Computed values

At the r²SCAN level, tetragonal ordered CuIn0.5Al0.5S2 in I-42m, #121 shows a maximum phonon wavenumber of 469 cm^-1, a maximum longitudinal phonon frequency at the Gamma point of 468 cm^-1, a first moment of the normalized phonon density of states of 221 cm^-1, a Debye temperature θD from the average phonon frequency of 424 K, a width of the widest forbidden frequency range between phonon bands of 54 cm^-1 and a zero-point energy of 41.1 meV per atom. According to r²SCAN, Na3La2(BO3)3 in Amm2 has a minimum B–O interatomic distance of 1.36 Å, a minimum Na–O interatomic distance of 2.35 Å and a minimum La–O interatomic distance of 2.42 Å. According to r²SCAN, β-AlCaNaF6 has a wavenumber ν̃ of the most intense IR line of 571 cm^-1, a band strength A of the most intense IR absorption of 784 km/mol, a total intensity of the IR-active modes of 2415 km/mol and an ωLO,max of 675 cm^-1. At the r²SCAN level, trigonal CaBr2·6H2O in P321, #150 shows a powder d_eff of 0.16 pm/V, a maximum second-order NLO coefficient d for co-polarized fundamental and SH waves of 0.23 pm/V and a Miller δ of 0.041 pm/V. According to HSE06 + spin-orbit coupling, mobile electrons in orthorhombic PdBa2H4 in Pnma, #62 has a peak relaxation-time-normalized power factor at 300 K with S at least 100 μV K⁻¹ in absolute value of 13 ×10¹⁰ W/(m K² s). At the r²SCAN level, orthorhombic Y3Ge5 in Fdd2, #43 shows a Drude plasma frequency of 2.6 eV, a vF,rms of 0.38 ×10⁶ m/s, a spin-summed Fermi-level DOS of 0.40 per eV per atom, an electron-phonon coupling parameter λep of 0.83, an electron–phonon transport coupling constant λtr of 0.79 and a λtr-weighted median phonon energy of 11 meV. According to r2SCAN + spin-orbit coupling, mobile electrons in rhombohedral ordered GeTe0.875Se0.125 in R3m, #160 (remark: The undoped crystal's own electrons and holes change the coefficient by 10 μV/K or more up to 10¹⁹ per cm³ at 600 K and up to 10¹⁹ at 900 K, and the second set's often at heavier doping and lower temperature too. Those values, of which some even have their sign reversed, hang on the gap, and on giving electrons and holes the same relaxation time. r2SCAN usually makes a gap too narrow. HSE06 gives these bands a gap of 0.52 eV) has a Seebeck coefficient at 600 K and a carrier concentration of 1e+18 cm⁻³ of -99 μV K⁻¹, a Seebeck coefficient at 600 K and a carrier concentration of 1e+19 cm⁻³ of -270 μV K⁻¹, a Seebeck coefficient at 600 K and a carrier concentration of 1e+20 cm⁻³ of -168 μV K⁻¹ and a Seebeck coefficient at 600 K and a carrier concentration of 1e+21 cm⁻³ of -113 μV K⁻¹. According to r2SCAN+rVV10, orthorhombic CaAgK2Br5 in Cmc2_1, #36 has a √⟨u²⟩ per Cartesian component for K at 0 K of 0.070 Å, a √⟨u²⟩ per Cartesian component for Ag at 0 K of 0.068 Å, a √⟨u²⟩ per Cartesian component for Ca at 0 K of 0.057 Å and a √⟨u²⟩ per Cartesian component for Br at 0 K of 0.054 Å.